DFT results

the I⁻ + SnBrI2⁺ ion-pair channel of gas-phase SnBrI3 under electron impact was studied in r2SCAN-D4//ωB97X-D3(BJ) (remark: not checked against measurements), where its thermochemical onset at 0 K equals 7.12 eV. Within B2GP-PLYP-D3(BJ)//ωB97X-D3(BJ), O⁺ fragment ion production via e⁻ + AsO(OH) → As(OH) + O⁺ + 2e⁻ in the gas phase (remark: not checked against measurements) is found to have a thermochemical onset at 0 K of 19.25 eV. Within B2GP-PLYP-D3(BJ)//ωB97X-D3(BJ), the gas-phase dissociative ionization e⁻ + Ta(tBu)Cl4 → Ta(tBu)Cl3 + Cl⁺ + 2 e⁻ (remark: not checked against measurements) is found to have a thermochemical onset at 0 K of 16.71 eV. the gas-phase dissociative ionization e⁻ + MoMe(CO) → MoMe⁺ + CO + 2 e⁻ was studied in CCSD(T)//ωB97X-D3(BJ) (remark: not checked against measurements), where its thermochemical onset at 0 K equals 8.28 eV. the gas-phase dissociative ionization e⁻ + SnOF → SnO + F⁺ + 2 e⁻ was studied in B2GP-PLYP-D3(BJ)//ωB97X-D3(BJ) (remark: not checked against measurements), where its thermochemical onset at 0 K equals 20.12 eV. Within CCSD(T)//ωB97X-D3(BJ), the gas-phase dissociative ionization e⁻ + ZrO → Zr⁺ + O + 2 e⁻ (remark: not checked against measurements; a large triples correction; a ground state's spin is unsure; an atom's spin-orbit lowering may be too small) is found to have a thermochemical onset at 0 K of 14.46 eV. Within r2SCAN-D4//ωB97X-D3(BJ), the WCl4(AsH3)⁺ + Cl + 2e⁻ channel in electron ionization of gaseous WCl5(AsH3) (remark: not checked against measurements) is found to have a thermochemical onset at 0 K of 10.37 eV. Within r2SCAN-D4//ωB97X-D3(BJ), the EI fragmentation of gaseous Au(CO) to Au⁺ (Au(CO) + e⁻ → Au⁺ + CO + 2e⁻) (remark: not checked against measurements) is found to have a thermochemical onset at 0 K of 10.69 eV. Within PBE0-D3(BJ)//ωB97X-D3(BJ), the gas-phase dissociative electron attachment e⁻ + Mo(allyl)2 → Mo(allyl)⁻ + allyl (remark: not checked against measurements; a ground state's spin is unsure) is found to have a thermochemical onset at 0 K of 2.47 eV. Within ωB97M-V//ωB97X-D3(BJ), the gas-phase dissociative ionization e⁻ + Hf(OEt)2 → Hf(OEt)⁺ + OEt + 2 e⁻ (remark: not checked against measurements; a structure keeps a stray imaginary mode) is found to have a thermochemical onset at 0 K of 11.12 eV. Within r2SCAN-D4//ωB97X-D3(BJ), the gas-phase electron-impact dissociative ionization HNO3 + e⁻ → NO3⁺ (weakly bound complex) + H + 2e⁻ (parent molecule: nitric acid) is found to have a thermochemical onset at 0 K of 15.86 eV. the Br-loss channel forming CF2⁻ in DEA to gaseous CF2Br was studied in CCSD(T)//ωB97X-D3(BJ) (remark: not checked against measurements), where its thermochemical onset at 0 K equals 1.17 eV. the gas-phase ion-pair formation e⁻ + HONO → NO⁺ + OH⁻ + e⁻ (parent molecule: nitrous acid) was studied in PBE0-D3(BJ)//ωB97X-D3(BJ) (remark: not checked against measurements), where its thermochemical onset at 0 K equals 10.08 eV. the gas-phase ion-pair formation e⁻ + MgH(vinyl) → MgH⁺ + C2H3⁻ + e⁻ was studied in CCSD(T)//ωB97X-D3(BJ) (remark: not checked against measurements), where its thermochemical onset at 0 K equals 9.35 eV. Within ωB97M-V//ωB97X-D3(BJ), the gas-phase dissociative ionization e⁻ + MgEt(OH) → Mg(OH)⁺ + C2H5 + 2 e⁻ (remark: not checked against measurements) is found to have a thermochemical onset at 0 K of 9.84 eV. the gas-phase dissociative electron attachment e⁻ + SiF3(hfac) → SiF3 + hfac⁻ (hfac: hexafluoroacetylacetonato) was studied in B2GP-PLYP-D3(BJ)//ωB97X-D3(BJ) (remark: not checked against measurements), where its thermochemical onset at 0 K equals 0.58 eV.